Calculated properties

| formula | space group | method | remark | ω_max(Γ) [cm^-1] |
|---|---|---|---|---|
| ZnIn5Ga4 | C2/m | PET-OMat-S (machine-learned potential) | doubtful: it relaxed to a cell whose proportions differ from the given one's by over 8%; without LO-TO splitting | 159 |
| CdInSbSe | R3m | PET-OMat-S (machine-learned potential) | without LO-TO splitting | 172 |
| In₃GaP₂Sb₂ | R3m | PET-MAD-S 1.6 (machine-learned potential) | without LO-TO splitting | 343 |
| La₂CuSn₆ intermetallic | Amm2 | SevenNet-l3i5 (machine-learned potential) | without LO-TO splitting | 208 |
| CaRuRhAs2 | I-4m2 | DFT (PBEsol) | without LO-TO splitting | 269 |
| CaAg₂Zn₂ intermetallic | I4/mmm | DFT (PBEsol) | without LO-TO splitting | 217 |
| AgIn2Sn2 | I4mm | PET-OMat-S (machine-learned potential) | without LO-TO splitting | 97 |
| Co₂Pd₂Ni intermetallic | I4mm | DFT (PBEsol) | without LO-TO splitting | 268 |
| Ag₈Cu intermetallic | R3̄ | MEAM (force field) | without LO-TO splitting | 164 |
| CaMgY2 | P4/mmm | MACE-MPA-0 (machine-learned potential) | without LO-TO splitting | 219 |
| Sc₃RhGa₃Si₂ (scandium rhodium gallium silicide) | P6̄2m | DFT (PBEsol) | without LO-TO splitting | 338 |
| SrPb₂Te₃ (strontium lead telluride) | P3̄m1 | DFT (PBEsol) | without LO-TO splitting | 136 |